Computed values

Li2CaP2O7 [No. 155]
functional: HSE06 hybrid DFT
theoretical minimum direct band gap: 6.99 eV
theoretical Eg (with SOC): 6.93 eV

C12H16NiO2S8 [No. 2]
functional: r2SCAN+rVV10
effective mass of holes at an angle of 3° to [101]: 0.78 m_e
effective mass of holes at an angle of 17° to [10−1]: 15 m_e
hole effective mass mh* at 13° from the b* axis: 30 m_e

Ti2AuGa2 [No. 127]
functional: r2SCAN meta-GGA
theoretical Eg (with SOC): 0.00 eV

CaPd4Ag8 [No. 139]
functional: r2SCAN meta-GGA
CIE L*: 79
redness (a*): 3
CIELAB b*: 4
CIE 1976 a,b chroma: 5